Simulation summary

[r2SCAN] MgNa2Cl4 in Pbam: electric field gradient (EFG) Vzz at sodium nuclei = -0.48 ×10²¹ V/m², asymmetry parameter η of the Na EFG tensor = 0.94, magnitude of CQ(Na) = 1.21 MHz, highest Na NQR frequency = 0.689 MHz, electric field gradient (EFG) Vzz at magnesium nuclei = -0.81 ×10²¹ V/m², asymmetry parameter η of the Mg EFG tensor = 0.54
[r2SCAN] AlAuS2 in C2/c: electric field gradient (EFG) Vzz at aluminum nuclei = 2.01 ×10²¹ V/m², asymmetry parameter η of the Al EFG tensor = 0.50, magnitude of CQ(Al) = 7.12 MHz, highest Al NQR frequency = 2.04 MHz, electric field gradient (EFG) Vzz at sulfur nuclei = 6.17 ×10²¹ V/m², asymmetry parameter η of the S EFG tensor = 0.08
[r²SCAN+rVV10] Sr4GaAs4 in P42/nmc: electric field gradient (EFG) Vzz at strontium nuclei = -2.45 ×10²¹ V/m², asymmetry parameter η of the Sr EFG tensor = 0.44, magnitude of CQ(Sr) = 18.1 MHz, highest Sr NQR frequency = 2.97 MHz, electric field gradient (EFG) Vzz at gallium nuclei = 0.80 ×10²¹ V/m², asymmetry parameter η of the Ga EFG tensor = 0.00
[r2SCAN] Pd3Zn in P63/mmc: electric field gradient (EFG) Vzz at palladium nuclei = -0.86 ×10²¹ V/m², asymmetry parameter η of the Pd EFG tensor = 0.39, magnitude of CQ(Pd) = 13.7 MHz, highest Pd NQR frequency = 3.98 MHz, electric field gradient (EFG) Vzz at zinc nuclei = 0.19 ×10²¹ V/m², asymmetry parameter η of the Zn EFG tensor = 0.00